awaruite (FeNi3), for T = 300 K by r2SCAN => median mean free path (MFP) of heat-conducting phonons 19 nm, median vg (heat carriers) 2.6 km s⁻¹, median relaxation time τ of the heat carriers 7.3 ps
FeCrTeO6 (P4_2nm, #102), for T = 300 K by r2SCAN+U => median mean free path (MFP) of heat-conducting phonons 100 nm, median vg (heat carriers) 4.2 km s⁻¹, median relaxation time τ of the heat carriers 20 ps
Nd3MnAlS7 (P6_3, #173), for T = 300 K by r2SCAN => median mean free path (MFP) of heat-conducting phonons 53 nm, median vg (heat carriers) 2.5 km s⁻¹, median relaxation time τ of the heat carriers 15 ps
chalcopyrite ZnSiN2, for T = 600 K by r2SCAN => median mean free path (MFP) of heat-conducting phonons 200 nm, median vg (heat carriers) 4.9 km s⁻¹, median relaxation time τ of the heat carriers 32 ps
YCrTiO5 (Pbam, #55), for T = 300 K by r2SCAN+U => median mean free path (MFP) of heat-conducting phonons 30 nm, median vg (heat carriers) 3.8 km s⁻¹, median relaxation time τ of the heat carriers 5.7 ps
rock salt BaSe (Fm-3m, #225), for T = 600 K by r2SCAN+rVV10 => median mean free path (MFP) of heat-conducting phonons 18 nm, median vg (heat carriers) 1.8 km s⁻¹, median relaxation time τ of the heat carriers 8.9 ps
NaY(SO4)2 (P2_1/m, #11), for T = 300 K by r2SCAN => median mean free path (MFP) of heat-conducting phonons 11 nm, median vg (heat carriers) 2.6 km s⁻¹, median relaxation time τ of the heat carriers 3.8 ps
Ca7SnN6 (Ibam, #72), for T = 600 K by r2SCAN => median mean free path (MFP) of heat-conducting phonons 8.6 nm, median vg (heat carriers) 3.4 km s⁻¹, median relaxation time τ of the heat carriers 2.2 ps
Al4SnO7 (Pmn2_1, #31), for T = 300 K by r2SCAN => median mean free path (MFP) of heat-conducting phonons 85 nm, median vg (heat carriers) 2.9 km s⁻¹, median relaxation time τ of the heat carriers 28 ps
CaMgF4 (C2/c), at 600 K by r2SCAN => median mean free path (MFP) of heat-conducting phonons 4.8 nm, median vg (heat carriers) 3.3 km s⁻¹, median relaxation time τ of the heat carriers 1.3 ps
Sc6WO12 (R-3, #148), for T = 300 K by r2SCAN => median mean free path (MFP) of heat-conducting phonons 54 nm, median vg (heat carriers) 3.9 km s⁻¹, median relaxation time τ of the heat carriers 11 ps
BaNd2CoS5 (I4/mcm), at 600 K by r2SCAN => median mean free path (MFP) of heat-conducting phonons 8.1 nm, median vg (heat carriers) 2.4 km s⁻¹, median relaxation time τ of the heat carriers 3.3 ps